Simulation summary

| Formula | System | Method | Remark | Bader atomic charge of the Co atom taking part in the reaction, at the transition state [e] | Bader atomic charge of the C atom taking part in the reaction, at the transition state [e] | Bader atomic charge of the H atom taking part in the reaction, at the transition state [e] |
|---|---|---|---|---|---|---|
| bare Co(0001) surface | reaction Ru(EtCp)(NC4H4) → C11H12NRu* + H* (by C-H scission; Ru(EtCp)(NC4H4) = (ethylcyclopentadienyl)(pyrrolyl)ruthenium), surface cell area 0.84 nm² | r²SCAN+rVV10 | crowded by its periodic images | 0.07 | -0.29 | -0.08 |